Simulation summary

| formula | space group | functional | remark | harmonic mean of the directional hole effective masses [mₑ] |
|---|---|---|---|---|
| indium gallium aluminum antimonide (InGa4AlSb6) | #8 | DFT (r2SCAN) | doubtful: the gap is so narrow that the bands may be inverted | 0.061 |
| CaSb2TiS6 | R3 | DFT (PBEsol) | - | 0.540 |